{"formula": "one Cl atom on free-standing graphene with a divacancy whose 4 rim atoms each carry one H", "case": "activated complex for permeation", "xc": "rev-vdW-DF2 on r2SCAN+rVV10 geometries", "net spin moment [μB]": 0.94}
{"formula": "amorphous In-Ga-Zn oxide (In:Ga:Zn = 2:3:1)", "case": "metal with a share of the trapped electrons at an O vacancy (charge 0)", "xc": "DFT-r2SCAN", "remark": "such values missed their lab check; a learned potential made the glass; some sites include a lasting rearrangement of the glass", "size of the quadrupole coupling C_Q of ⁷¹Ga (mean over 32 sites where that is Ga) [MHz]": 18.5, "size of the quadrupole coupling C_Q of ⁷¹Ga (lowest of 32 sites where that is Ga) [MHz]": 5.4, "size of the quadrupole coupling C_Q of ⁷¹Ga (highest of 32 sites where that is Ga) [MHz]": 40.1, "scatter (1σ) of the size of the quadrupole coupling C_Q of ⁷¹Ga (over 32 sites where that is Ga) [MHz]": 7.9, "size of the quadrupole coupling C_Q of ⁷¹Ga (mean over the 29 sites where it's bonded to 3 O) [MHz]": 18.6, "size of the quadrupole coupling C_Q of ⁷¹Ga (mean over the 3 sites where it's bonded to 4 O) [MHz]": 17.4}
{"formula": "α-quartz SiO2(10-10) with 7.6 × 10¹⁴ vicinal silanols cm⁻²", "case": "etch step (*O)3Si(OH) + HF(g) + HF(g) → (*O)2SiF(OH) + *OH + HF(g) (HF breaking the Si-O back bond, with a second HF as the proton's relay), periodic slab with a lateral area of 1.31 nm²", "xc": "r2SCAN+rVV10", "remark": "this method missed its lab check on barriers; a better way to the gas may need less", "overall barrier (largest rise from any state to a later one, desorption included) [eV]": 2.50}
{"formula": "hydroxylated anatase TiO2(001), with 4.7 terminal OH per nm²", "case": "N atom (in H3N2; bonded to 2 H and N, and to Ti of the surface; accepting an H bond from O) of the adsorbed product of the step OH* + N2H4 → NHNH2* + H2O, coverage 0.78 per nm²", "xc": "HSE06 ΔSCF on r2SCAN+rVV10 geometries", "remark": "not checked against measurements; the real surface's full reconstruction is left out; the product may have lower forms", "core-level N 1s binding-energy shift (relative to N bonded to 2 H and N in gaseous N2H4) [eV]": 0.38}
{"formula": "the reaction Ru(CH3)(Cp)* → Ru(Cp)* + CH3* on Ru(0001)", "xc": "harmonic transition-state theory on optB88-vdW//rev-vdW-DF2", "remark": "the same calculation in rev-vdW-DF2 missed its lab check on barriers; the barrier may be far too high, as the top wasn't joined to the reactant; no saddle, as the path falls straight to the products", "log10 of the backward rate constant in s⁻¹ (300 °C, per site at unit coverages)": 4.3}
{"formula": "β-Si3N4", "sg": "P63/m", "case": "Tc on Si's site, charge +2, spin 1/2, about Cs symmetry, nucleus: Si with 4 N at 1.70 to 1.81 Å, 3.09 Å from the atom with the most spin, mean of 2 alike", "xc": "DFT-HSE06", "remark": "the isotropic part lacks core polarization", "principal ²⁹Si hyperfine value (smallest in size) [MHz]": -17.5, "principal ²⁹Si hyperfine value (middle in size) [MHz]": -17.7, "principal ²⁹Si hyperfine value (largest in size) [MHz]": -22.9}
{"formula": "gaseous Fe(CO)3(SMe2)", "case": "name: tricarbonyl(dimethyl sulfide)iron", "xc": "binary-encounter-Bethe (BEB) theory on G0W0 levels//ωB97X-D3(BJ)", "remark": "not checked against measurements; a ground state's spin is unsure", "total electron-impact ionization cross section at 50 eV [Å²]": 21.4, "total electron-impact ionization cross section at 70 eV [Å²]": 23.4, "total electron-impact ionization cross section at 100 eV [Å²]": 23.5, "total electron-impact ionization cross section at 200 eV [Å²]": 19.8, "total electron-impact ionization cross section at 500 eV [Å²]": 12.3, "total electron-impact ionization cross section at 1000 eV [Å²]": 7.64}
{"formula": "amorphous indium zinc oxide with an atomic In:Zn ratio of 1:1", "case": "H atom (of a hydroxyl; nearest O at 1.002 and 1.64 Å; its O has Zn at 2.08 Å (which has 4 O), In at 2.25 Å (5 O), In at 2.39 Å (6 O)) at interstitial H (charge -1; as a hydroxyl; nearest metals In at 2.6 Å, Zn at 2.6 Å, In at 2.6 Å, In at 2.9 Å and Zn at 2.9 Å)", "xc": "LAK on r2SCAN geometries", "remark": "such values missed their lab check, which had only other elements; a learned potential made the glass; metals trap two of the electrons, and in HSE06 such forms are almost never as stable as charge +1; includes a lasting rearrangement of the glass", "quadrupole coupling C_Q of ²H [MHz]": 0.184, "field-gradient asymmetry η": 0.03}